{"formula": "hexagonal perovskite RbNiCl₃", "case": "-3% biaxial strain in the (0001) plane", "xc": "PET-OMat-S (machine-learned potential)", "strain energy per atom [meV per atom]": 6.240, "average of the two in-plane principal stresses (tension taken as positive) [GPa]": -1.425}